With r2SCAN, we obtain for Au2Ga3Mg3 (Cmcm) a product of resistivity and electron mean free path along the least favourable axis of 22.3 ×10⁻¹⁶ Ω m².